Simulation summary

We ran PET-MAD-S 1.6+D3(BJ) (machine-learned potential) on tetragonal SnS₂ (I-42d) and found that its relative energy (octahedral 1T polymorph taken as zero) is 101.9 meV atom⁻¹.

When 2H-VSe₂ (P6₃/mmc) is calculated with LDA (remark: doubtful: it includes the strain energy of another functional's geometry), the relative energy (octahedral 1T polymorph taken as zero) is 7.42 meV atom⁻¹.